amorphous SiO₂ network, one NO molecule by transition-state theory on rev-vdW-DF2 on r²SCAN+rVV10 geometries (remark: not checked against measurements; a learned potential made the glass; the search can miss sites where the gas takes an electron or reacts; uncertain by an order of magnitude or more; a real film may be far more permeable) => log10 of the permeability in mol/(m s Pa) (dilute gas, 25 °C, median over 5 cells) -27.5, log10 of the permeability in mol/(m s Pa) (dilute gas, 200 °C, median over 5 cells) -23.1, log10 of the permeability in mol/(m s Pa) (dilute gas, 400 °C, median over 5 cells) -20.7, log10 of the permeability in mol/(m s Pa) (dilute gas, 900 °C, median over 5 cells) -18.2
porous carbon-doped oxide (SiCOH) with a methyl-to-silicon ratio of 2:3 (Si₂₇C₁₈O₄₅H₅₄ supercell), one HF molecule, bottleneck geometry for a single cell: centre to nearest atom of the empty glass 2.25 Å, shortest guest–glass separation F···H 2.40 Å by transition-state theory on r²SCAN+rVV10 (remark: not checked against measurements; the glass is a bond-switching model; may hold only below about 10^4 Pa; the top is approximate, as no saddle converged; uncertain by an order of magnitude or more; a real film may be far more permeable) => log10 of the permeability in mol/(m s Pa) (that cell's, dilute gas, 25 °C) -9.1